Simulation summary

According to RPBE on rescaled rev-vdW-DF2 geometries, Cl adsorbed on Mo(111) (chlorine in the energetically favored site, area density 1.9 nm⁻²) (remark: the same calculation in rev-vdW-DF2 missed its lab check on pure metals) has an adsorption energy (Cl taken from gaseous HCl minus ½ H2, negative if exothermic) of -1.68 eV.
According to rev-vdW-DF2, P adsorbed on Al/Ni-terminated NiAl(110) (phosphorus in the energetically favored site, area density 1.4 nm⁻²) (remark: this method missed its lab check on pure metals) has an adsorption energy (P taken from gaseous PH3 minus 3/2 H2, negative if exothermic) of -1.04 eV.
According to rev-vdW-DF2//r²SCAN+rVV10, the reaction AlCH3(g) → AlCH3* (adsorption of a growth species) on H-covered InN(0001)-(2×2) surface with N adatoms (1.30 nm² surface cell) (remark: not checked against measurements; a bond of the slab itself opens) has an adsorption energy (negative if bound) of -3.12 eV.
At the RPBE-D3(0) on r²SCAN+rVV10 geometries level, a lone H₂ molecule on free-standing monolayer 1H-MoS₂ with one Mo and its full shell of six S neighbours removed (remark: r2SCAN+rVV10 missed its lab check on the few such cases measured; the molecule can also react with the sheet) shows an adsorption energy (in its physisorption well, negative if bound) of -0.075 eV.